First-principles data

DFT (r2SCAN) run on tetragonal BeSe4Zn3 [#121] finished: calculated energy gap = 2.47 eV
r²SCAN+rVV10 run on tetragonal BaLaN4TiZr [#99] finished: photon-energy span of the optically clear window above the lowest-lying plasmon mode = 0.00 eV, hyperbolic window width ΔE = 0.00 eV, chroma = 8, L* value = 53, color coordinate a* = -5, color coordinate b* = -6
r²SCAN, for the best-conducting or the mean polarisation run on Mg6HgZn3 [P63mc] finished: lowest plasmon energy (best-conducting or mean polarization) = 11.03 eV
r²SCANh run on orthorhombic AsPtSb [#29] finished: magnetic moment = 0.00 μB per atom
Meep, on r²SCAN run on tetragonal CrLiN2 [#122], gap: HSE06, wavelength: 248, period: 100, width: 30, height: 150 finished: wire-grid extinction ratio (ER) at λ = 248 nm = 23.3 dB, wire-grid transmittance T at λ = 248 nm = 46 %
DFT (r2SCAN) run on tetragonal Ni2Si2Y (104) [#139], spin polarization neglected finished: E_surf = 1.72 J/m2
DFT (r2SCAN) run on AgAuInGaTe3Se [P1], (1-11) surface finished: E_surf = 0.23 J/m2
a fit to the RPA's screening (on r²SCAN's bands) run on triclinic As5Bi3O12 [#1] finished: inverse screening length = 1.31 Å⁻¹
Boltzmann equation in r²SCAN run on BeAlB [F-43m], temperature: 300 finished: ⟨Γ/ω⟩ (phonon BTE, r2SCAN, 300 K) = 1.41 %, off-diagonal share of the lattice thermal conductivity at 300 K from r2SCAN Boltzmann transport = 1.40 %
r²SCAN, for one domain at 0 K run on δ-AlHO2 [#31] finished: magnitude of the longitudinal piezoelectric coefficient d33 along c = 4.8 pC/N
DFT (r2SCAN) run on Li2SmScFe2H12 [I-42d], temperature: 300 finished: c-axis κ_lat at 300 K from first-principles Boltzmann transport (r²SCAN) = 2.80 W/mK
hybrid DFT (HSE06) run on orthorhombic BF7S [#19] finished: calculated energy gap = 7.52 eV